Calculated properties

formula & symmetry & functional & remark & theoretical energy gap [eV] \\
\hline
Fr₂MoAgI₆ & Fm-3m, no. 225 & PBEsol+U & doubtful: the gap is so narrow that the bands may be crossed or inverted & 0.14 \\